First-principles data

Compound; Case; Method; Remark; Segregation energy at the most favorable site relative to the corresponding bulk CuAl2 site, negative if segregating [eV]
Ag substituting for Al at the (101)[010] symmetric tilt grain boundary in θ-CuAl2; 1.08 solute atoms per nm²; RPBE; "not checked against measurements; a lower structure of the clean boundary exists"; -0.28